r²SCAN gives monoclinic P21/c HfO2 with 9.38% cation-site Be doping and 4.69% of O sites vacant for charge compensation (fully relaxed, single Hf29Be3O61 SQS) (remark: not checked against measurements) a calculated Eg (counting any defect levels) of 4.1 eV.
rev-vdW-DF2 predicts that the loss of one H atom from adsorbed CH3C(CH2)N to the W(110) surface, leaving CH3C(CH)N* and H* has a breaking C-H bond distance at the TS of 1.53 Å, a magnitude of the imaginary vibrational wavenumber at the saddle point, slab kept rigid of 1040 cm-1, a net charge on the adsorbate at the saddle point (Bader partitioning) of -1.46 e and a ZPE difference between transition state and initial state of -0.12 eV.
HSE predicts that an ordinary bond between two Si atoms with extra H close to where SiO2 meets the (001) face of silicon (interface model 3) (1.6 Å from interface 1 on the Si side) (remark: one site in one model; the defect moves or rebonds away from this site; not checked against measurements) has an Eb(H) at constant q = +1 (vs. free H atom, Eb > 0 means bound) of 3.10 eV and a binding energy relative to an isolated H atom with the Fermi level at the Si valence band maximum (positive = bound) of 2.10 eV.
RPBE predicts that Co ad-cluster of 4 atoms on Ti(0001) (adsorbed without reacting with the surface) (remark: the same calculation in r2SCAN+rVV10 missed its lab check; the slab's magnetism may be an artefact; its magnetic state differs between methods) has an energy of the heaped or upright form less the flat-lying form of 2.22 eV.
ωB97M-V/SMD//B3LYP-D4 with no outer waters gives the aqueous-phase conversion of [La(H2O)9]³⁺ to [La(NH2OH)(H2O)7]³⁺ by uptake of neutral NH2OH and loss of 2 H2O (ligand, in any protonation state: hydroxylamine) (remark: this method missed its lab check; the method's mean absolute error on like measurements is 8.1 log units) a log K for binding at 25 °C of -1.9 and a ΔrG° at 25 °C of 11.0 kJ/mol.
harmonic transition-state theory on rev-vdW-DF2 gives the reaction Ti(C2H5)Br3* + H* → TiBr3* + C2H6* on Al-terminated γ-TiAl(110) (remark: this method missed its lab check on barriers; a much lower path may exist) a log₁₀(k1/s⁻¹), forward step, per site with θ = 1 for each adsorbed reactant, T = 200 °C of -0.7, a log₁₀(k1/s⁻¹), forward step, per site with θ = 1 for each adsorbed reactant, T = 300 °C of 1.9, a log₁₀(k1/s⁻¹), forward step, per site with θ = 1 for each adsorbed reactant, T = 400 °C of 3.6 and a log10 of the reverse rate constant in s⁻¹ at 300 °C, per site at unit coverages of 0.8.
r2SCAN+rVV10 gives Ruddlesden-Popper Ca2ZrO4 (stress-free, space group Pbca, the ideal Ruddlesden-Popper cell's axes a ≤ b) (remark: not checked against measurements) an average inter-octahedral bond angle at the shared anions of 146.6 degrees and a largest departure of a unit-cell angle from 90° of 1.5 degrees.
rev-vdW-DF2 predicts that the reaction Al(Cp)* → Al* + (Cp)* on Al/Sc-terminated Al3Sc(111) has a breaking Al-C bond distance at the TS of 2.29 Å, a magnitude of the imaginary vibrational wavenumber at the saddle point, slab kept rigid of 73 cm-1 and a ZPE difference between transition state and initial state of -0.04 eV.
TASK on r2SCAN+rVV10 geometries gives a polar orthorhombic ZrO2(111) thin film (space group Pca2_1) with iridium (111) top and bottom electrodes shorted together (6 cation layers thick, fcc Ir strained to match the film, abrupt interfaces, single domain, polarization referenced to cubic fluorite) (remark: the same calculation in r2SCAN+rVV10 missed its lab check; includes any change in the interface's bonding) a ΔφBn on switching P from pointing toward the electrode to pointing away from it of -0.20 eV.
r²SCAN predicts that polar orthorhombic (Pca21) ZrO2 with Al on 3.12% of the cation sites, Y on 3.12% of the cation sites and compensating vacancies on 1.56% of the O sites (stress-free, one quasi-random Zr30AlYO63 cell) (remark: not checked against measurements) has a unit-cell edge length a of 5.293 Å, a cell length b of 5.080 Å and a c lattice parameter of 5.113 Å.
HSE predicts that the F–vacancy complex (F(O)–V(Si)) in low quartz (SiO2) (most favourable atomic arrangement for each defect charge) (remark: not checked against measurements) has a (0/+) charge transition level above the VBM of 2.66 eV, a ∂(ε(+1/0) − E_VBM)/∂P of 75 meV/GPa and a pressure coefficient of EC − ε(+1/0) of 30 meV/GPa.
r²SCAN predicts that the polar Pca2₁ phase of Hf0.5Zr0.5O2 with 6.25 cat.% Ti ((001) growth plane, +1% biaxial strain, disorder represented by a single quasi-random Hf15Zr15Ti2O64 supercell) (remark: not checked against measurements) has a unit-cell edge length a of 5.318 Å, a cell length b of 5.081 Å and a c lattice parameter of 5.042 Å.
r2SCAN+rVV10 predicts that the band of the symmetric Si-Cl stretch of Cl bonded to Si (mixed with the motion of the slab's own bonds; Si-Si stretch of Si bonded to three Cl and Si; one mode per cell) at the reacting site after the step Si-H* + SiCl4 → Si-SiCl3* + HCl on hydrogen-terminated silicon (100)-(2×1) with one hydrogen atom at each end of every dimer (cell covering 1.2 square nanometres) (remark: the product may have lower forms; less sure, as it couples to atoms that were held) has a portion of the band attributable to the stated motion of 41 %.
B2GP-PLYP-D3(BJ)//ωB97X-D3(BJ) predicts that the reaction SiF2I(g) + e⁻ → SiFI⁺(g) + F⁻(g) + e⁻ (remark: not checked against measurements) has a thermochemical onset at 0 K of 10.65 eV.
HSE06 on r2SCAN geometries predicts that the O atom (of those within 4 Å) whose 1s level changes most at interstitial H (charge -1) in amorphous mixed oxide of indium, gallium and zinc in the atomic proportions 1:3:2 (remark: such values missed their lab check; a learned potential made the glass; some sites aren't minima in HSE06; some sites include a lasting rearrangement of the glass; most sites probably have a lower form) has an average absolute ¹⁷O quadrupole coupling constant C_Q for 20 sites of 4.29 MHz, a ¹⁷O C_Q magnitude (min of 20 sites) of 1.78 MHz, a greatest magnitude of C_Q = e²qQ/h for ¹⁷O among 20 sites of 6.58 MHz, a 1σ spread in the magnitude of C_Q(¹⁷O) across 20 sites of 1.41 MHz, a mean magnitude of the ¹⁷O quadrupolar coupling constant C_Q over the 7 sites coordinated by 2 Ga and 1 Zn of 5.52 MHz and a size of the quadrupole coupling C_Q of ¹⁷O (mean over the 4 sites where it's bonded to 1 In, 1 Ga and 1 Zn) of 4.55 MHz.
ωB97M-V/SMD//B3LYP-D4 predicts that the attack of H3PO4(aq) that breaks the Si–N bond of Si(NH2)2F-NHSiH3 (a cluster representing silicon nitride) (1 further explicit water, etchant at 1 mol/L, associative path) (remark: this method missed its lab check) has an electronic energy of the entrance-channel complex relative to the separated-reactant asymptote of -62.9 kJ/mol, a ΔE‡_el (separated reactants → TS1, Si-O bond formation) of -59.9 kJ/mol, an electronic energy of formation of the first intermediate (adduct) from the isolated reactants of -122.9 kJ/mol, a relative electronic energy of TS2 (2 H transfers, separated reactants as zero) of -94.6 kJ/mol, an electronic energy of the second intermediate (adduct) relative to the isolated reactants of -148.5 kJ/mol and a ΔE‡_elec (separated reactants → TS3, Si–O bond formation) of -125.3 kJ/mol.
r2SCAN + transition-state theory with a kT/h prefactor gives oxygen vacancy near the a-SiO2/a-InGaZnO4 interface (2.2 Å into the amorphous InGaZnO4 from interface 2, total charge +2, reaction: H in the O vacancy + H on a nearby anion → the vacancy + H2) (remark: one path at one site in one model; the reactants have a lower arrangement; not checked against measurements) a log10 of the zero-point-energy-corrected forward reaction frequency in Hz (s⁻¹) at 125 °C of 0.1 and a log10 of the zero-point-energy-corrected forward reaction frequency in Hz (s⁻¹) at 400 °C of 5.6.
r²SCAN predicts that Cl substituting for Al at the metastable form of the coincidence interface of RuAl(110) with O-terminated α-quartz SiO2(0001) (on the highest-compression Al site, 1 solute per 1.26 nm², 10:6 surface-cell ratio, 0° in-plane rotation, SiO2 under 1.1% and -1% strain) (remark: not checked against measurements; an idealized interface, with no sites tried inside the SiO2; the partner has distorted; the clean interface may be only metastable; may not be fully relaxed; the host has moments that may be an artifact; the interface was relaxed in a higher electronic state) has a ΔE_seg from a substitutional site in bulk RuAl (negative = attractive) of -0.66 eV.
LAK on r2SCAN geometries predicts that a Ga atom (bonded to 4 O; 3.13 Å from the defect) at interstitial H (charge +1; as a hydroxyl; nearest metals In at 2.6 Å, In at 2.8 Å, Ga at 2.8 Å, In at 2.9 Å and Ga at 3.1 Å) in amorphous In-Ga-Zn oxide (In:Ga:Zn = 2:1:1) (remark: such values missed their lab check; a learned potential made the glass) has a ⁷¹Ga C_Q of 18.4 MHz.
a collision-limit estimate on r2SCAN-D4//PBE0-D3(BJ) with Lindemann falloff predicts that the gas-phase reaction Pt(CH3)2(cod) → Pt(CH3)2 + cod (cod: 1,5-cyclooctadiene) (remark: not checked against measurements) has a log10 of an upper bound on the rate constant in s⁻¹ at 300 °C, in 100 Pa of N2 of -1.4.
ωB97M-V/SMD//B3LYP-D4 gives the first transition state for Ge–Si bond cleavage in Ge(OH)3-SiH3 (SiGe cluster model) by HF in water (3 further explicit waters, etchant at 1 mol/L, associative path; at this point: Ge-F forms and 2 H transfers) a Ge-Si WBO (bond to leaving group) of 0.91, an IAO net charge q(Ge) of the central atom of 1.32 e, an IAO charge on the leaving Si of 0.44 e and a Wiberg bond index of the forming Ge–F bond of 0.14.
PBEsol on r2SCAN geometries gives an extra Ru atom in amorphous HfO2 (mean over cells' lowest sites) (remark: not checked against measurements; a learned potential made the glass) a (2+/3+) charge transition level above the VBM of 1.26 eV, a (0/2+) charge transition level above the VBM of 2.04 eV and a (-/0) charge transition level above the VBM of 3.43 eV.
LAK on r2SCAN geometries predicts that an In atom (bonded to 6 O; 3.67 Å from the defect) at an O vacancy (charge +2; the missing O was bonded to 3 In and 1 Zn; nearest metals In at 2.1 Å, Zn at 2.2 Å, In at 2.4 Å, In at 2.9 Å and Ga at 3.0 Å) in amorphous InGaZnO4 (remark: such values missed their lab check, which had only other elements; a learned potential made the glass) has a quadrupole coupling constant C_Q of ¹¹⁵In of 312 MHz.
r2SCAN+rVV10 predicts that MoS2 (2H, freestanding monolayer, 4% biaxial tension) with Mo in place of one S atom (remark: not checked against measurements) has a defect formation energy (DFE) at q = 0 vs. Mo(bcc) and S(α) of 5.16 eV, an E_form of the neutral defect, Mo-rich of 3.85 eV and an E_form of the neutral defect, S-rich of 7.79 eV.